Calculations on monoclinic MoF5 (#15) with r2SCAN+U+rVV10 yield a density-of-states mass of conduction electrons of 5.3 m_0, a 300 K effective density of conduction-band states N_C of 3.1e+20 per cm³, a gap to the next-higher conduction band in the same spin channel of 0.33 eV, a ΔE from CBM to opposite-spin CBM of 0.53 eV, a hole effective mass m_h* of 12 m_0 and a DOS effective mass m*_DOS (holes) of 12 m_0.